First-principles data

Task: estimate the PBE+D3(BJ) result for ordered W0.25Mo0.75Te2 [Pm] (uniaxial strain ∥ [010]: +2%, transverse dimensions constant).
Answer: density of states within about 0.4 eV of the Fermi energy 0.347 states/eV per atom, E_strained − E_unstrained 3.746 meV per atom and uniaxial stress (tension positive) 2.547 GPa

Q: What does DFT-LDA give for Ag2HgIn2S5 [P3m1] (remark: doubtful)?
A: The density of states within about 0.4 eV of the Fermi energy is 0.346 states/eV per atom.

Task: estimate the r²SCAN result for Sr2Cu3O4I2 [I4/mmm] (remark: doubtful).
Answer: density of states within about 0.4 eV of the Fermi energy 0.190 states/eV per atom and maximum spin magnetic moment on a single atom 0.614 μB

Task: estimate the GGA-PBEsol result for W12TaMo [P-1].
Answer: density of states within about 0.4 eV of the Fermi energy 0.436 states/eV per atom

Q: What does GGA-PBE give for VW2MoSi8 [P2/m] (-1% biaxial strain in the (010) plane)?
A: The density of states within about 0.4 eV of the Fermi energy is 0.253 states/eV per atom, the E_strained − E_unstrained is 4.728 meV per atom and the mean in-plane stress (negative in compression) is -5.659 GPa.

Task: estimate the RPBE result for Ta2NbN3 [P3] (-2.4% uniaxial strain along [11-20], other dimensions held) (remark: doubtful: the average over energy may be far from the value at the Fermi level itself, and can even change the other way).
Answer: density of states within about 0.4 eV of the Fermi energy 0.121 states/eV per atom

Task: estimate the BLYP result for Sb5GaN4As2 [P31m] (using the In5GaN4As2 cell parameters).
Answer: density of states within about 0.4 eV of the Fermi energy 0.443 states/eV per atom

Task: estimate the GFN1-xTB (tight binding) result for Ti2NbMoS8 [C2/m].
Answer: density of states within about 0.4 eV of the Fermi energy 0.927 states/eV per atom, G_Hill 17.40 GPa and Hill Young's modulus EH 43.12 GPa

Q: What does GGA-PBE give for ordered Mo5Ge1.5Si1.5 [Fmm2] (uniaxial strain ε = -2.4% along [100])?
A: The density of states within about 0.4 eV of the Fermi energy is 0.620 states/eV per atom, the E_strained − E_unstrained is 8.524 meV per atom and the uniaxial stress (tension positive) is -7.823 GPa.

Task: estimate the GGA-PBE result for Hf3TaNb2C6 [P-3m1].
Answer: density of states within about 0.4 eV of the Fermi energy 0.293 states/eV per atom

Q: What does r²SCAN+rVV10 give for PdSe2 [Pa-3] (-1.5% biaxial strain in the (010) plane)?
A: The density of states within about 0.4 eV of the Fermi energy is 0.537 states/eV per atom, the E_strained − E_unstrained is -0.290 meV per atom and the mean in-plane stress (negative in compression) is 0.814 GPa.

Task: estimate the GGA-PBEsol result for Ba2SmCu3O7 [Pmmm] (-3% biaxial strain in the (001) plane).
Answer: density of states within about 0.4 eV of the Fermi energy 0.595 states/eV per atom, near-EF spin polarization 57.58 %, maximum spin magnetic moment on a single atom 4.878 μB, E_strained − E_unstrained 24.47 meV per atom and mean in-plane stress (negative in compression) -10.53 GPa

Q: What does r²SCAN give for PtNi2GeSi2 [Pmm2] (at 4 GPa)?
A: The density of states within about 0.4 eV of the Fermi energy is 0.244 states/eV per atom.

Task: estimate the r²SCAN result for ZrTa2C3 [C2/m].
Answer: density of states within about 0.4 eV of the Fermi energy 0.270 states/eV per atom and energy relative to the Immm ordering -10.73 meV per atom

Task: estimate the GGA-PBE result for Zr5AgSb3 [P63/mcm] (-0.8% uniaxial strain along [11-20]).
Answer: density of states within about 0.4 eV of the Fermi energy 0.656 states/eV per atom, E_strained − E_unstrained 0.787 meV per atom and uniaxial stress (tension positive) -1.425 GPa

Q: What does PBE+D3(BJ) give for TiReS2Se2 [Pm] (+2% biaxial strain in the (001) plane, other dimensions held)?
A: The density of states within about 0.4 eV of the Fermi energy is 0.507 states/eV per atom, the E_strained − E_unstrained is 6.808 meV per atom and the mean in-plane stress (negative in compression) is 3.141 GPa.

Task: estimate the DFT-LDA result for Ti2Ta2NbVC6 [Amm2].
Answer: density of states within about 0.4 eV of the Fermi energy 0.393 states/eV per atom

Q: What does PBE+D3(BJ) give for W2MoReS8 [Pmm2] (uniaxial strain ε = -0.75% along [100])?
A: The density of states within about 0.4 eV of the Fermi energy is 0.226 states/eV per atom, the E_strained − E_unstrained is 0.588 meV per atom and the uniaxial stress (tension positive) is -1.466 GPa.

Task: estimate the AM05 result for Pd4PbSi [Pmmn].
Answer: density of states within about 0.4 eV of the Fermi energy 0.497 states/eV per atom

Task: estimate the GGA-PBE result for Mn3Co3C8 [R-3m].
Answer: density of states within about 0.4 eV of the Fermi energy 0.770 states/eV per atom

Task: estimate the GGA-PBE result for ordered Sn0.25Si0.75 [P21/m].
Answer: density of states within about 0.4 eV of the Fermi energy 0.123 states/eV per atom

Q: What does GGA-PBE give for HfPb5C3Ge3 [P3m1] (under an applied pressure of 4 GPa)?
A: The density of states within about 0.4 eV of the Fermi energy is 0.441 states/eV per atom.

Q: What does GGA-PBEsol give for Co6TiSiGe5 [P6mm]?
A: The density of states within about 0.4 eV of the Fermi energy is 0.778 states/eV per atom, the near-EF spin polarization is -0.49 % and the maximum spin magnetic moment on a single atom is 0.136 μB.

Q: What does LDA (VWN) give for MnPtSe2 [P-3m1]?
A: The density of states within about 0.4 eV of the Fermi energy is 0.697 states/eV per atom and the maximum spin magnetic moment on a single atom is 3.599 μB.